Computed values

| Crystal | Symmetry | Functional | CBM effective mass [m_e] | expt. |
|---|---|---|---|---|
| Yb2HfH8 | Imm2 | DFT-r2SCAN | 1.30 | - |
| Ca5Si2N6 | C2/m | DFT-r2SCAN | 0.98 | - |
| ZrTaN3 | Pnma | DFT-r2SCAN | 0.95 | - |
| BaCr10S16 | P-1 | DFT-r2SCAN | 2.50 | - |
| Sb8Se3S9 | P-1 | r2SCAN+rVV10 | 0.44 | - |
| CrPO4 | Pnma | r2SCAN+U | 4.50 | - |
| KNa4H5 | C2/m | DFT-r2SCAN | 0.60 | - |
| CaZrO3 | Pnma | DFT-r2SCAN | 3.80 | - |
| K2LiTe2 | C2/m | r2SCAN+rVV10 | 0.53 | - |
| LiScSeS | R3m | DFT-r2SCAN | 0.62 | - |
| BiGaIr2S6 | P21/m | DFT-r2SCAN | 1.00 | - |
| BaLa2Ge2S8 | Cc | r2SCAN+rVV10 | 1.50 | - |
| CrCl3·6H2O | C2/c | r2SCAN+U+rVV10 | 11.00 | - |
| VMo2Se2S4 | P3m1 | r2SCAN+rVV10 | 0.75 | - |
| Cs3YF6 | I4/mmm | DFT-r2SCAN | 0.52 | - |
| Sr2I3Br | C2/m | r2SCAN+rVV10 | 0.86 | - |
| Na2TlVCl6 | P1 | r2SCAN+U+rVV10 | 8.50 | - |
| type-V clathrate Si | - | DFT-r2SCAN | 0.88 | Si (phase not stated): electron mass 0.19 m_e (lowest value of the anisotropic mass) |
| GaAl2SnSe6 | C2/c | r2SCAN+rVV10 | 1.80 | - |
| Na3LiPa2S6 | C2/m | DFT-r2SCAN | 7.80 | - |
| švenekite (CaH4As2O8) | - | DFT-r2SCAN | 0.52 | - |
| Rb2LuScS4 | P-3m1 | r2SCAN+rVV10 | 0.89 | - |
| CsIF2 | P6_3/mmc | DFT-r2SCAN | 0.97 | - |
| LiTl(CO3)2 | R-3 | DFT-r2SCAN | 1.00 | - |